TiCpCl3 adsorbed on Si-terminated C54-TiSi2(111) precovered with 17.6 Ti per nm², simulation cell of 1.36 nm² in the surface plane / rev-vdW-DF2 (remark: this method missed its lab check on clean surfaces; the program warned about an electronic state; an adsorbed state may be short-lived; it may split as it lands; it binds differently on the clean surface) / ΔE_ads relative to the clean surface (positive = weaker adsorption) -3.99 eV
SiH2Cl adsorbed on Si-terminated tetragonal MoSi2(112) precovered with 6.5 Br per nm², 1.24 nm² cell / RPBE//rev-vdW-DF2 (remark: the same calculation in rev-vdW-DF2 missed its lab check on clean surfaces; the surface itself rearranges; the layer rearranges into a higher form than its reference, and a lower one may exist; an adsorbed state may be short-lived; the layer has a lower arrangement that the search missed) / ΔE_ads relative to the clean surface (positive = weaker adsorption) 1.57 eV
CHOH adsorbed on Mo(321) in the presence of 1.2 preadsorbed ethylbenzene molecules per nm², 1.67 nm² cell, PhEt: ethylbenzene / RPBE//rev-vdW-DF2 (remark: the same calculation in rev-vdW-DF2 missed its lab check on clean surfaces; the clean surface's cell may differ in width) / ΔE_ads relative to the clean surface (positive = weaker adsorption) -0.17 eV
OH on Me-amd-precovered Ir(111) (2.5 Me-amd/nm²), 1.61 nm² cell, Me-amd: N,N'-dimethylacetamidinate / RPBE//rev-vdW-DF2 (remark: the same calculation in rev-vdW-DF2 missed its lab check on clean surfaces; the clean surface's cell may differ in width) / ΔE_ads relative to the clean surface (positive = weaker adsorption) -0.14 eV